Compound; Space group; Case; Functional; Remark; Result
added helium atom in amorphous Ti35Al15N50; -; mean across simulation boxes, uncorrected for zero-point motion; RPBE on rescaled r2SCAN geometries; "not checked against measurements; the glass itself settled at a site, which makes this unsure; a most stable site has a host atom moved to another place, and a lower one may have been missed; a learned potential made the glass"; solution energy at the most stable site (per atom, from He gas) 0.79 eV
gas-phase reaction Al(CH3CH(CH3)O)(CH3)2 + SiCl(OSiH3)3 → Al(CH3CH(CH3)O)(CH3)Cl + Si(CH3)(OSiH3)3; -; "second reactant: a molecular model of a chloride; surface modeled: silica"; transition-state theory with Eckart tunneling on r2SCAN-D4//ωB97X-D3(BJ); "not checked against measurements; the pair has a much lower bound form, so the molecule may stay on the site instead; another of the model's groups binds in the highest saddle, which may lie too low"; "log10 of the rate constant in cm³ molecule⁻¹ s⁻¹ (100 °C, high-pressure limit) -26.5; log10 of the rate constant in cm³ molecule⁻¹ s⁻¹ (200 °C, high-pressure limit) -24.8; log10 of the rate constant in cm³ molecule⁻¹ s⁻¹ (300 °C, high-pressure limit) -23.6; log10 of the rate constant in cm³ molecule⁻¹ s⁻¹ (400 °C, high-pressure limit) -22.7"
amorphous Al2O3 with a surface OH density of 7.2 nm⁻²; -; "C atom (in C12H33N4Zr; bonded to 2 H, N and C; one of 4 alike) of reacted Zr(NEtMe)4 (turned into C12H33N4Zr (with H from the slab, on O)), θ = 0.45 nm⁻²"; r2SCAN ΔSCF on r2SCAN+rVV10 geometries; "not checked against measurements; one small patch, and a learned potential made the glass; the surface is metastable, as it has a lower form; other products may be lower"; "core-level C 1s binding-energy shift (relative to C bonded to 2 H, N and C in gaseous Zr(NEtMe)4) 0.03 eV; initial-state part of the C 1s shift (relative to C bonded to 2 H, N and C in gaseous Zr(NEtMe)4) 0.61 eV; final-state (screening) part of the C 1s shift (relative to C bonded to 2 H, N and C in gaseous Zr(NEtMe)4) -0.58 eV"
NF3 adsorbed on chlorinated rutile TiO2(110) with 2.6 terminal and 2.6 bridging Cl per nm²; -; adsorbed as the whole molecule, 0.87 per square nanometre; r2SCAN+rVV10; -; "deformation energy of the surface 0.03 eV; deformation energy of the adsorbate 0.08 eV; interaction energy of the deformed adsorbate and surface -0.61 eV; nonlocal dispersion term of the adsorption energy -0.26 eV; zero-point energy change on adsorption 0.03 eV; highest harmonic wavenumber of the adsorbate 1075 cm-1"
otherwise clean AlAs(110); -; "reaction PH2* → PH* + H* (decomposition of an adsorbed fragment; the group's H moves to a surface Al atom that is two bonds from its site, and its P atom bonds to a surface As atom that is three or more bonds from its site) at two bonded surface atoms (Al-PH2 and As-H), lateral cell size 1.36 nm²"; HSE06-D3(BJ)//r2SCAN+rVV10; "r2SCAN+rVV10 missed its lab check on barriers; a lower path may exist"; "activation barrier 1.64 eV; reverse barrier 0.93 eV"
ZB InP; -; antimony-on-indium substitution (Sb_In), lowest-energy configuration for each charge state; hybrid DFT (HSE06); -; isotropic principal value of the elastic dipole (positive if it expands the crystal) (charge +2, Fermi level at the valence band top) 2.5 eV
silicon (111) surface, initially bare with a (2×2) adatom and rest-atom structure, with 10.4 × 10¹⁴ F atoms/cm² adsorbed; -; reaction F(g) → F(surface), A = 1.53 nm² per surface cell; rev-vdW-DF2//r2SCAN+rVV10; "r2SCAN+rVV10 missed its lab check on metals; a rebuilt layer, which a real surface needn't reach"; mean reaction energy (from zero up to this coverage) -5.62 eV
short-circuited VN(111)/Zn0.67Mg0.33O(0001)/VN(111) capacitor with a wurtzite film and V-terminated electrodes; -; 8 cation layers thick, ordered alloy with zigzag minority-cation chains, rock-salt VN strained to match the film, single domain; r2SCAN+rVV10; "the same calculation in HSE06 missed its lab check; an electrode reconstructed; an interface reacted; carriers spilled into the film in r2SCAN+rVV10, so barriers and fields reflect a pinned band edge, not the interface"; "electron barrier (interface that the polarization points away from) -1.25 eV; electron barrier (interface that the polarization points toward) 0.55 eV; hole barrier (interface that the polarization points away from) 3.36 eV; hole barrier (interface that the polarization points toward) 1.56 eV"
wurtzite BeO; #186; fluorine–vacancy defect pair (F_O–V_Be), lowest-energy configuration for each charge state; DD-r2SCAN; "the spin is unsure; not checked against measurements"; "relaxation volume (charge +1, Fermi level at the valence band top) 3.5 Å³; relaxation volume (charge +1, Fermi level at the conduction band bottom) 11.6 Å³; slope of the formation energy with tensile biaxial strain in the (001) plane (charge +1, Fermi level at the valence band top) -24 meV/%; slope of the formation energy with tensile strain under uniaxial stress along [100] (charge +1, Fermi level at the valence band top, minimum over orientations) -16 meV/%; slope of the formation energy with tensile strain under uniaxial stress along [100] (charge +1, Fermi level at the valence band top, maximum over orientations) 5 meV/%"
a single Ti adatom at a close-packed step of Al(100); -; -; r2SCAN+rVV10; the adatom is metastable, as it's lower once it enters or rearranges the surface; "distance to the nearest Al atom (at the step's foot) 2.68 Å; magnitude of its Hirshfeld spin moment (at the step's foot) 1.83 μB"
monoclinic HfO2; #14; magnesium–tungsten defect pair (Mg_Hf–W_Hf), charge -1, spin 1/2, about C1 symmetry, nucleus: W with 7 O at 1.86 to 2.22 Å, part of the defect and with the most spin; PBEsol on HSE06 geometries; -; net spin on the atom (in its Voronoi cell) 0.690 electrons
restructured form of adsorbate-free C54-TiSi2(001) after adsorbing 0.6 Br per nm²; -; A = 1.57 nm² per surface cell; RPBE//r2SCAN+rVV10; a rebuilt layer, which a real surface needn't reach; "work function 4.39 eV; change in work function from the unmodified surface 0.09 eV"
the aqueous cleavage of the Si-O bond of Si(OSiH3)3-OH (a cluster model of SiO2) by water (helped by NH3); -; 3 further explicit waters, etchant at 1 mol/L, associative path; LC-ωPBE-D3(BJ)/SMD//B3LYP-D4; this method missed its lab check; "Gibbs energy of the reactant complex relative to the separated reactants (25 °C) 5.8 kJ/mol; Gibbs energy of the first transition state relative to the separated reactants (Si-O forms, 25 °C) 63.2 kJ/mol; Gibbs energy of the first intermediate relative to the separated reactants (adduct, 25 °C) 45.7 kJ/mol; Gibbs energy of the second intermediate relative to the separated reactants (adduct, 25 °C) 34.2 kJ/mol; Gibbs energy of the third transition state relative to the separated reactants (H transfer, 25 °C) 52.9 kJ/mol; Gibbs energy of the fourth transition state relative to the separated reactants (Si-O breaks, 25 °C) 61.8 kJ/mol"
zircon-type ZrSiO4; -; gold interstitial (Au_i), most stable configuration on the diffusion path; DFT-PBEsol; not checked against measurements; "relaxation volume (charge +1, Fermi level at the valence band top) 13.5 Å³; relaxation volume (charge +1, Fermi level at the conduction band bottom) 17.7 Å³"
SiH3Cl* dissociation to SiH2Cl* + H* on the (110) face of Si-terminated Mo3Si carrying 3.7 N(CH3)2 per nm²; -; lateral cell area: 1.35 nm²; harmonic transition-state theory on RPBE//rev-vdW-DF2; "the layer rearranges into a higher form than its reference, and a lower one may exist; the search may have missed a lower arrangement of the layer"; "log10 of the backward rate constant in s⁻¹ (300 °C, per site at unit coverages) 10.4; log10 of the reaction probability per collision from the gas (300 °C, if the layer doesn't block it) -5.6"
Ba,Ta-codoped polar orthorhombic HfO2 (Pca2₁) with 6.25% Ba and 12.5% Ta on the cation sites; -; mechanically free, single Hf26Ta4Ba2O64 SQS, monodomain, long axis as 1, polarization as 3, sign of P taken from the fluorite reference; DFT (LDA); not checked against measurements; "elastic constant C44 90 GPa; elastic constant C55 89 GPa; elastic constant C66 118 GPa"
wurtzite AlN; P63mc; Sc on Al's site next to Ti on Al's site, charge -1, spin 1, about Cs symmetry, nucleus: Al with 4 N at 1.81 to 1.91 Å, 3.18 Å from the atom with the most spin, mean of 2 alike; r2SCAN on HSE06 geometries; the isotropic part lacks core polarization; "isotropic ²⁷Al hyperfine coupling a 10.7 MHz; axial ²⁷Al hyperfine coupling b (A∥ = a + 2b) 0.74 MHz"
the reaction Al(CH3)I2* → Al(CH3)I* + I* on Mo(110); -; -; optB88-vdW//rev-vdW-DF2; the same calculation in rev-vdW-DF2 missed its lab check; energy of the transition state relative to the gas-phase reactant -3.89 eV
a-In-Ga-O (cation ratio In:Ga = 1:1); -; "Ga atom (bonded to 5 O; 3.71 Å from the defect) at an O vacancy (charge +2; the missing O was bonded to 1 In and 2 Ga; nearest metals Ga at 1.9 Å, Ga at 2.1 Å, In at 2.4 Å, In at 3.4 Å and In at 3.6 Å)"; DFT (r2SCAN); "not checked against measurements; a learned potential made the glass; without the cell's charged background, about 0.2 eV higher per unit of positive charge; with the core hole its sign may differ"; "initial-state Ga 1s binding-energy shift (relative to its element's mean in the defect-free film) -0.13 eV; initial-state Ga 1s binding-energy shift (relative to the same atom without the defect) 0.10 eV"
α-cristobalite SiO2(101) with 4.9 single silanols per nm²; -; band of the O-H stretch of OH bonded to Si (one mode per cell) at the reacting site after the step O-HfCl3* + H2O2 → O-HfCl2(OOH)* + HCl (earlier: HfCl4 binds at O-H and loses Cl as HCl), 1.6 nm² cell; r2SCAN+rVV10; "such values missed their lab check in r2SCAN+rVV10; the product may have lower forms"; "harmonic wavenumber 3804 cm-1; anharmonic wavenumber (Morse estimate) 3615 cm-1; harmonic wavenumber with D in place of H 2771 cm-1"
Si_2O≡Si• center near the interface in model 2 of HfO2/SiO2 on Si(001); -; 0.5 Å into the Si from interface 1, the upper (001) face of Si against SiO2, total charge 0, reaction: Si• + HF → Si-F + H; RPBE; "one path at one site in one model; the released atom ends up bonded, not free; the reactants have a lower arrangement; not checked against measurements"; "forward barrier 0.93 eV; reaction energy (final less initial state) -1.73 eV"
rearranged form of amorphous InGaZnO4 with OH, then modified (added HCl: 0.9 per nm²); -; recoil ejection of InCl from the surface, kick along the outward normal to the group InCl as a whole, which has 5 In-O bonds to the surface and whose In lies 1.94 Å below the highest atom, 1.16 nm² cell at 0 K; DFT (r2SCAN); a learned potential made the glass; "mean length of its In-O bonds to the surface (before the kick) 2.22 Å; In-Cl bond length within the group (before the kick) 2.41 Å; total Bader charge of the group (before the kick) 1.23 e; Bader charge of the kicked In (before the kick) 1.89 e; mean Bader charge of the O bonded to it (before the kick) -1.29 e"
isolated Cu atom on a single WS2 layer; -; -; transition-state theory on PBEsol with r2SCAN+rVV10's prefactor; the same calculation in r2SCAN+rVV10 missed its lab check on barriers; "rate per path of hopping in the easiest direction (25 °C) 6.9e+07 s⁻¹; rate per path of hopping in the easiest direction (100 °C) 6.4e+08 s⁻¹; rate per path of hopping in the easiest direction (250 °C) 8.1e+09 s⁻¹; rate per path of hopping in the easiest direction (400 °C) 3.3e+10 s⁻¹"
cubic BAs; #216; iridium-on-boron substitution (Ir_B); r2SCAN with HSE06 band edges; "spin-orbit coupling matters here, and is left out; less sure for a partly filled d or f shell"; "transition level above valence band (+1/0) 0.81 eV; transition level below conduction band (+1/0) 1.02 eV; transition level above valence band (0/-1) 1.54 eV; transition level below conduction band (0/-1) 0.29 eV"